crystal  space group  system  method  remark  result
Cs adatom on freestanding h-BN (monolayer) with a four-atom pore, made by removing one N and its three neighbours, with each of the 6 rim atoms capped by a single H  -  -  RPBE on r2SCAN+rVV10 geometries  the same calculation in r2SCAN+rVV10 missed its lab check  Eb at the lowest-energy site, relative to the free atom (positive = bound) -0.06 eV; ETS − E_free atom for penetration through the sheet 2.79 eV; energy of the lowest-energy site referenced to the adatom on the pristine sheet -0.04 eV; energy change from an adatom on the pristine sheet to the transition state for crossing the sheet 2.69 eV
interstitial H in a non-crystalline In-Si-Zn mixed oxide (In:Si:Zn = 3:1:2 by moles of metal)  -  average of 4 sites, each coordinated by 2 In  hybrid DFT (HSE06)  a learned potential made the glass; not checked against measurements; in r2SCAN it would probably ionise first at some sites  easiest single-hop barrier for hydrogen migration among the metal cations, charge state -1 1.07 eV
cubic diamond (carbon)  -  Sn_C-N_C, charge 0, Cs symmetry, atom: the defect's N, with 2 C and 1 Sn as neighbours  HSE06 at r2SCAN's lattice  -  Einstein frequency along the stiffest axis (all other atoms fixed) 1078 cm-1
gaseous Zn(tBu)2  -  name: bis(tert-butyl)zinc  binary-encounter-Bethe (BEB) theory on G0W0 levels//ωB97X-D3(BJ)  not checked against measurements  electron energy at the ionization cross section maximum 74 eV
Ir(111) with a quarter monolayer of O adsorbed at fcc hollows in a (2×2) pattern  -  C atom (in C4H11NSi; bonded to 2 H, N and C; one of 2 alike) of reacted SiH3(NEt2) (split into C4H11NSi (on Ir and O), OH (with O from the slab, with no bond to the surface) and H (on Ir)), θ = 0.98 nm⁻²  RPBE ΔSCF on r2SCAN+rVV10 geometries  not checked against measurements; other products may be lower  core-level C 1s binding-energy shift (relative to C bonded to 2 H, N and C in gaseous SiH3(NEt2), after adding the adsorbate-free surface's work function) -0.88 eV
pristine bixbyite-type In2O3(111)  -  surface In atom (bonded to 5 O, and to I of the adsorbate; 1.0 Å below the adsorbate-free surface's top heavy atom) beside reacted SiH2I2 (split into H2ISi (on O) and I (on In)), θ = 0.56 nm⁻²  r2SCAN ΔSCF on r2SCAN+rVV10 geometries  its lab check passed, but had no case like this; other products may be lower  EB(In 3d5/2) − EB(substrate In 3d5/2) 0.18 eV; initial-state component of the In 3d5/2 binding energy shift with respect to the substrate line 0.20 eV; screening component of the substrate-referenced indium 3d5/2 binding-energy shift -0.02 eV
aqueous conversion of [Ce(CHO2)(H2O)7]²⁺ (dodecahedral, doublet, ligand bound by 1 carboxyl O) to [Ce(CHO2)(H2O)8]²⁺ (tricapped trigonal prismatic, doublet, ligand bound by 1 carboxyl O)  -  balanced by liquid water; ligand, in any protonation state: formate  r2SCAN-D4/SMD//B3LYP-D4 with no outer waters  not checked against measurements; Ce's f orbital was held fixed, which can move it by several kJ/mol  ΔG°(25 °C) 0.5 kJ mol⁻¹
a-In–Ga–Zn–O with cation ratio In:Ga:Zn = 5:1:3  -  O atom (bonded to 1 In, 1 Ga and 2 Zn; 2.51 Å from the defect) at an O vacancy holding one H (charge -1; as H on metal; the missing O was bonded to 1 In, 1 Ga and 1 Zn; nearest metals Zn at 1.5 Å, In at 2.1 Å, Ga at 2.5 Å, Zn at 3.3 Å and Zn at 3.4 Å)  DFT (r2SCAN)  not checked against measurements; a learned potential made the glass; it may ionize in a larger cell; metals trap two of the electrons, and in HSE06 such forms are almost never as stable as charge +1; without the cell's charged background, about 0.2 eV higher per unit of positive charge; with the core hole its sign may differ  initial-state ΔBE(O 1s) vs. the O mean in the defect-free film -0.41 eV; O 1s binding energy shift in the initial-state approximation, relative to the same atom without the defect -0.22 eV
α-aluminium oxide  R-3c  Y_Al-Y_Al, charge +2, spin 1, about C1 symmetry, nucleus: Y with 8 O at 2.07 to 2.99 Å, part of the defect, 4.27 Å from the atom with the most spin  DD-PBE0 on HSE06 geometries  -  Voronoi spin population of the atom 0.014 electrons
a-In-Zn-O (cation ratio In:Zn = 1:3)  -  Zn atom (bonded to 4 O; to 5 O without the defect; 3.90 Å from the defect) at an O vacancy (charge +2; the missing O was bonded to 2 In and 1 Zn; nearest metals In at 2.4 Å, In at 2.4 Å, Zn at 2.7 Å, Zn at 3.0 Å and Zn at 3.4 Å)  DFT (r2SCAN)  not checked against measurements; a learned potential made the glass; without the cell's charged background, about 0.2 eV higher per unit of positive charge; with the core hole its sign may differ  initial-state ΔBE(Zn 1s) vs. the Zn mean in the defect-free film 0.21 eV; Zn 1s binding energy shift in the initial-state approximation, relative to the same atom without the defect 0.24 eV
LiF surface with (100) orientation  -  ligand transfer F* + BCl3 → Cl* + BFCl2, which hands Cl to a top Li atom (originally bonded to 5 F), simulation cell with a 1.18 nm² cross-section parallel to the surface  r2SCAN+rVV10  not checked against measurements  E(most strongly bound state found) − E(separated reactants) -1.19 eV; reaction energy from the most strongly bound state found to the separated products 0.88 eV
beta-Ga2O3  C2/m  N on O's site next to Zn on Ga's site, charge +3, spin 1/2, on the Ga site with 4 O at a mean 1.84 Å and the O site with 3 Ga at a mean 1.91 Å, about Cs symmetry, nucleus: O with 1 Zn at 1.92 Å and 3 Ga at 1.94 to 2.00 Å, 2.6 Å from the atom with the most spin  hybrid DFT (HSE06)  -  ¹⁷O A-tensor eigenvalue of smallest magnitude 1.98 MHz; ¹⁷O principal hyperfine coupling constant (middle by magnitude) 2.38 MHz; ¹⁷O HFC principal value Aii (greatest in magnitude) -10.3 MHz; core spin-polarisation contribution to A_iso(¹⁷O) 3.30 MHz
a-Ga-Zn-O (cation ratio Ga:Zn = 1:2)  -  O atom (bonded to 1 Ga and 2 Zn; to 1 Ga and 3 Zn without the defect; 2.80 Å from the defect) at interstitial H (charge +1; as a hydroxyl; nearest metals Zn at 2.4 Å, Zn at 2.5 Å, Ga at 2.6 Å, Zn at 2.7 Å and Ga at 3.4 Å)  HSE06 on r2SCAN geometries  such values missed their lab check; a learned potential made the glass; includes a lasting rearrangement of the glass  ¹⁷O C_Q -3.68 MHz
a-In–Ga–Zn–O with cation ratio In:Ga:Zn = 1:4:1  -  O atom (of a hydroxyl; neighbours Ga at 1.94 Å (which has 5 O), In at 2.36 Å (6 O); H at 0.968 Å; 0.97 Å from the defect) at interstitial H (charge -1; as a hydroxyl; nearest metals Ga at 2.4 Å, Ga at 2.7 Å, In at 2.8 Å, In at 3.0 Å and Ga at 3.1 Å)  HSE06 ΔSCF on r2SCAN geometries  a learned potential made the glass; metals trap two of the electrons, and in HSE06 such forms are almost never as stable as charge +1; without the cell's charged background, about 0.2 eV higher per unit of positive charge  oxygen 1s core-level binding energy minus its mean value in the film without defects 1.25 eV
Mo  Im-3m  Mn-Mn pair (Mn on Mo's site), 108-site supercell, 3.11 Å apart, on lattice sites 3.15 Å apart, sharing 4 host neighbours, parallel moments  DFT (r2SCAN)  the functionals find different magnetic states; this functional magnetizes the host in some of these cells, perhaps spuriously  atomic magnetic moment of manganese 3.42 μ_B
silicon–hydrogen bond cleavage by the OH⁻ ion in water for silicon modeled as a Si(SiH3)3-H cluster  -  associative attack at 1 molar etchant, with 2 more water molecules included explicitly  ωB97M-V/C-PCM//B3LYP-D4  this method missed its lab check  free energy of activation ΔG_act (25 °C, max. rise from reactants or any prior minimum) 56.6 kJ mol⁻¹; decadic logarithm of the Eyring–Polanyi rate per bond in s⁻¹ at 25 °C with etchant at 1 mol dm⁻³ 2.9
gaseous Sn(OtBu)  -  name: (tert-butoxo)tin  binary-encounter-Bethe (BEB) theory on G0W0 levels//ωB97X-D3(BJ)  not checked against measurements  electron energy at the ionization cross section maximum 68 eV
polar orthorhombic (Pca21) ZrO2 with Ba on 6.25% of the cation sites and Nb on 12.5% of the cation sites  -  stress-free, one quasi-random Zr26Nb4Ba2O64 cell, uniform polarization reversal with the polar and spacer layers swapping roles  r2SCAN+rVV10  not checked against measurements  transition-state energy for polarization switching, relative to the initial polar state 35.9 meV per formula unit; total energy change on polarization reversal with the dopant configuration frozen -6.7 meV per formula unit; Ps along c (ΔP/2) 49.3 μC/cm²
Ta2N  P-31m  Y on Ta's site  DFT (r2SCAN)  not checked against measurements  heat of solution of yttrium (references: bulk Y and bulk Ta) 0.51 eV
amorphous Ga-Zn oxide (Ga:Zn = 1:1)  -  Zn atom (bonded to 5 O at 1.96 to 2.21 Å), defect-free, quenched sample 3  DFT (r2SCAN)  such values missed their lab check; a learned potential made the glass  C_Q(⁶⁷Zn) -12.9 MHz; EFG tensor asymmetry 0.69
a-In-Zn-O (cation ratio In:Zn = 2:1)  -  O atom (bonded to 4 Zn; 3.75 Å from the defect) at interstitial H (charge -1; as a hydroxyl; nearest metals Zn at 2.4 Å, In at 2.8 Å, In at 2.9 Å, In at 3.0 Å and In at 3.1 Å)  HSE06 on r2SCAN geometries  such values missed their lab check; a learned potential made the glass; metals trap two of the electrons, and in HSE06 such forms are almost never as stable as charge +1; the sign means little, as η is near 1  ¹⁷O C_Q 1.63 MHz
a-Ga-Zn-O (cation ratio Ga:Zn = 5:1)  -  Ga atom (neighbours O at 1.83, 1.84, 1.86 and 1.87 Å; nearest metal Ga at 2.88 Å; 2.1 Å from the defect) at an O vacancy (charge +2; the missing O was bonded to 4 Ga; nearest metals Ga at 2.0 Å, Ga at 2.1 Å, Ga at 2.3 Å, Ga at 2.4 Å and Ga at 3.6 Å)  HSE06 on r2SCAN geometries  such values missed their lab check; a learned potential made the glass  ⁷¹Ga C_Q 15.9 MHz; EFG tensor asymmetry 0.73
pristine (100) facet of TiN  -  one impact of a neutral 25 eV F atom, incident along the normal, aimed at a point 0.1 Å from the highest Ti atom, on a line that passes 0.10 Å from Ti 0.2 Å below the top and 0.10 Å from N 2.2 Å below the top, slab at 0 K  r2SCAN molecular dynamics  one trajectory, not a mean  kinetic energy of the atoms remaining in or on the target in the last MD frame (180 fs) 6.69 eV; net potential energy gained by the end of the 180 fs simulation 7.94 eV; accumulated damping loss E_damp to the surrounding solid at the last time step (t = 180 fs) 3.89 eV
Ge(100)-(2×1), with one OH and one H on each dimer, and every OH on the same side of the row  -  reaction O-H* + AlMe2(OiPr) → O-AlMe(OiPr)* + CH4 (first ligand exchange), 1.28 nm² cell  r2SCAN+rVV10  not checked against measurements  adsorption energy before reaction, E(adsorbed) − E(separated) -1.94 eV; reaction energy ΔE, separated reactants → separated products -2.07 eV; energy of reaction from isolated reactants to isolated products, at the best site identified -2.72 eV; reaction energy excluding product desorption (separated reactants to adsorbed products) -2.28 eV; energy of desorption of the gaseous product 0.21 eV